InCuAg in I4mm, #107 / DFT-PBEsol / bulk modulus 103 GPa
monoclinic gallium sesquioxide / PET-OMAD-S (machine-learned potential) / bulk modulus 165 GPa [observed: bulk modulus 185 GPa (β, single crystal)]
PbLaCsF$_{6}$ in P3, #143 / SevenNet-0 (machine-learned potential) / bulk modulus 39 GPa
ZrTaSi in Fmmm, #69 / PET-OMAD-S (machine-learned potential) / bulk modulus 153 GPa
Cd$_{7}$S$_{2}$Se$_{3}$Te$_{2}$ in R3m, #160 / Stillinger-Weber (force field) / bulk modulus 51 GPa
ZnSiO$_{3}$ (zinc metasilicate) in Pm$\bar{3}$m, #221 / MACE-MPA-0 (machine-learned potential) / bulk modulus 218 GPa [observed: ZnSiO3 (ilmenite): bulk modulus 216 GPa (K' assumed 4, static compression XRD)]
In$_{2}$HgZn$_{3}$Y$_{6}$ in I4mm, #107 / DFT-PBEsol / bulk modulus 68 GPa
Ga$_{7}$N$_{2}$P$_{4}$As in R3m, #160 / DFT-PBEsol / bulk modulus 93 GPa